DFT results

Crystal & Symmetry & Case & Functional & Remark & Result \\
\hline
Ba2ScO3 & Immm & +1.5% uniaxial strain along [001] & HSE & - & mean density of states in a window of roughly ±0.2 eV centred on E$_{F}$ 0.104 states/eV per atom; strain energy per atom 1.517 meV per atom; longitudinal stress in uniaxial tension (+) or compression (−) 1.727 GPa \\
BiSbTe5 & Cm & - & r²SCAN+D3(BJ) & - & B$_{0}$ 11 GPa \\
Ti$_{2}$SnS$_{5}$Te & P1 & - & rVV10 & - & volume 23 Å³ per atom \\
Ni$_{7}$Al & I4/mmm & -1.5% (100) biaxial strain & PET-OMat-S (machine-learned potential) & - & strain energy per atom 3.930 meV per atom; mean biaxial stress (tension positive) -3.952 GPa \\
CdZnGeO$_{4}$ & Pmc2$_{1}$ & - & r²SCAN & doubtful & m$_{h}$* (harmonic average over directions) 2.444 m_e \\
In2GeO & R-3m & - & MACE-MPA-0 (machine-learned potential) & - & B$_{0}$ 55 GPa \\
ZrAs2O6F2 & P-3m1 & on the lattice of ZrP2O6F2 & M06 & - & calculated band gap 7.1 eV \\
Sr2AlNbO6 & I4/m & +2.4% uniaxial strain along [110] & MACE-MPA-0+D3(BJ) (machine-learned potential) & - & volume 12 Å³ per atom \\